Task: estimate the r²SCAN ΔSCF on r²SCAN+rVV10 geometries result for a surface Mo atom (bonded to 2 O and 10 Mo, and to O of the adsorbate; 1.1 Å below the adsorbate-free surface's top heavy atom) beside reacted BuPO3H2 (split into C4H10O3P (on Mo) and H (on O)) on Mo(110), with half a layer of O in threefold hollows (2×1) (coverage 0.55 per nm²) (remark: its lab check passed, but had no case like this; other products may be lower).
Answer: core-level Mo 3d5/2 binding energy (from the Fermi level, calibrated to one measured line) 228.37 eV, core-level Mo 3d5/2 binding-energy shift (relative to the substrate's own line) 0.48 eV, initial-state part of the Mo 3d5/2 shift (relative to the substrate's own line) 0.57 eV and final-state (screening) part of the Mo 3d5/2 shift (relative to the substrate's own line) -0.09 eV